1. gas-phase proton-transfer reaction SiF2(CH3)2 + HF → SiF3CH3 + CH4: transition-state theory with Eckart tunneling on CCSD(T)//ωB97X-D3(BJ) (remark: the same calculation in ωB97M-V missed its lab check on rates) decadic logarithm of the reaction rate constant in cm³ per molecule per second at 100 °C in the high-pressure limit -34.1, decadic logarithm of the reaction rate constant in cm³ per molecule per second at 200 °C in the high-pressure limit -29.7, decadic logarithm of the reaction rate constant in cm³ per molecule per second at 300 °C in the high-pressure limit -26.8, decadic logarithm of the reaction rate constant in cm³ per molecule per second at 400 °C in the high-pressure limit -24.8
2. Na monomer on bare RuAl(110): rev-vdW-DF2 (remark: the same calculation in r2SCAN+rVV10 missed its lab check on barriers) activation energy for adatom hopping along the easiest direction 0.083 eV, E_d (hopping, second easiest direction) 0.162 eV